DFT results

TaNb3P3N (Pm) was studied in r²SCAN, where its density of states within about 0.4 eV of the Fermi level equals 0.218 states/eV per atom and its energy of mixing from TaNb3N4 and TaNb3P4 in the Pmm2 structure equals 180.8 meV/atom.
Within LDA, Au substituting for Tl (next to 8 Sc and 4 V) in Sc3V3Tl2C2 (P-4m2) (25% Au) is found to have a density of states within about 0.4 eV of the Fermi level of 0.769 states/eV per atom, a spin polarisation near the Fermi level of 5.96 %, a net spin moment of the cell of 4.845 μB and a largest spin moment on one atom of 0.872 μB.
Within PBE, the (11-20) surface of CrNbC2 (P-6m2) (7.3 Å film) (remark: doubtful) is found to have a density of states within about 0.2 eV of the Fermi level of 0.845 states/eV per atom.
MoIrO5 (Amm2) was studied in PET-MAD-S 1.6 (machine-learned potential), where its shear modulus (Hill average) equals 83.10 GPa, its Young's modulus (Hill average) equals 219.7 GPa, its Poisson's ratio (Hill average) equals 0.322, its longitudinal speed of sound in a polycrystal equals 6.842 km/s, its transverse speed of sound in a polycrystal equals 3.507 km/s and its elastic Debye temperature equals 498.4 K.
A two-dimensional (2D) nanosheet of gamma-InSe (2-layer-thick film) was studied in LDA, where its ionization potential equals 5.8 eV.
The (010) surface of Al6AsP2Sb3 (Cm) (18.6 Å film) was studied in PBE, where its calculated smallest direct gap equals 0.929 eV.
CrCuS2 (R3m) was studied in vdW-DF2, where its net moment equals 0.8 μB per atom.
Within HSE06@PBE, corundum-type In2O3 (0001) (R-3c) (film 9.7 angstroms in thickness) is found to have a calculated band gap of 2.8 eV. As measured, bulk In2O3 (corundum type, R-3c) has a band gap of 3.0 eV (approximate).
A bismuth atom occupying a molybdenum lattice site in MoMg2N2Cl (P-6m2) (1-in-4 replacement) was studied in PET-MAD-S 1.6 (machine-learned potential), where its substitution energy equals 3.8 eV.
ordered Sn0.5Si0.5O2 (P2) was studied in PBE+D3(BJ), where its calculated band gap equals 2.8 eV.
Within PBE+D3(BJ), tetradymite-type Sb2SeTe2 is found to have an energy of formation of -0.2 eV per atom.
Ba2GaTaO6 (Fm-3m) was studied in r²SCAN, where its lattice constant a equals 8.071 Å.
Within PBE+D3(BJ), the (11-20) surface of wurtzite CuCl (P63mc) (7.5 Å film) (remark: doubtful: it includes the strain energy of another functional's geometry) is found to have a surface energy of 0.2 J/m².
The (10-10) surface of NaBaP (P-62m) (6.8 Å film) was studied in r²SCAN, where its ionization potential equals 2.6 eV.
ZnGeCSe (11-20) (R3m) (film 3.5 angstroms in thickness) was studied in PET-OMAD-S (machine-learned potential), where its surface energy equals 0.5 J/m².
Within PBEsol, an oxygen atom occupying a nitrogen lattice site (site 2 of 4) in Si2GeN4 (P21/m) (1-in-16 replacement) is found to have a lattice constant a of 7.758 Å, a lattice constant b of 2.978 Å, a lattice constant c of 7.814 Å, a mean distance from the doped site to its 3 nearest neighbours of 1.819 Å and a change in volume per atom of 1.335 %.
Within PBE, ordered Ga0.6Al0.4Sb (11-20) (R3m) (film 8.8 angstroms in thickness) is found to have an electron affinity of 3.9 eV.
InCuNi (11-20) (P3m1) (film 8.7 angstroms in thickness) was studied in PBE, where its density of states within about 0.2 eV of the Fermi level equals 0.590 states/eV per atom.
PbGeCl4 (Pmn21) was studied in RPBE, where its energy of formation equals -1.0 eV per atom.
Within PET-OMat-S (machine-learned potential), an antimony atom occupying a bismuth lattice site in BiCu (P63/mmc) (1-in-16 replacement) is found to have a substitution energy of -0.2 eV.
Within PBEsol, a gallium atom occupying an aluminum lattice site (next to 8 Al, 2 Nb and 2 Ta) in ordered Ta0.5Nb0.5Al3 (C2/m) (1-in-18 replacement) is found to have a density of states within about 0.4 eV of the Fermi level of 0.169 states/eV per atom.
Within PBEsol, a bismuth atom occupying a hafnium lattice site (5-fold site) in Hf4N3 (I4/mmm) (5% Bi doping) is found to have a density of states within about 0.4 eV of the Fermi level of 0.444 states/eV per atom.
The (100) surface of FeB-type TiSi (Pnma) (16.3 Å film) was studied in PBE, where its work function equals 2.9 eV.
Within PBE, AlPdTiAs (100) (Pmn21) (film 3.6 angstroms in thickness) is found to have a surface energy of 1.1 J/m².